Computed values

rev-vdW-DF2 run on tetragonal ordered Sn₀.₅Ge₀.₅O [P4/nmm, No. 129] finished: computed band gap = 0.9 eV